Simulation summary

Formula & Functional & Unrelaxed work of separation [J/m²] & Spacing [Å] & Work function of the contact [eV] & Change of vacuum level on adding the sheet [eV] \\
\hline
1L ZrNCl/Ni(100) & r²SCAN+rVV10 & 0.529 & 2.463 & 5.071 & -0.416 \\
monolayer GaTe on PdTe2 & r²SCAN+rVV10 & 0.325 & 3.19 & 4.803 & -0.223 \\
monolayer GaTe on RuO2(110) & r²SCAN+rVV10 & 0.422 & 2.358 & 5.472 & -0.573 \\
monolayer h-BN on TiSe2 & r²SCAN+rVV10 & 0.265 & 3.435 & 5.481 & -0.166 \\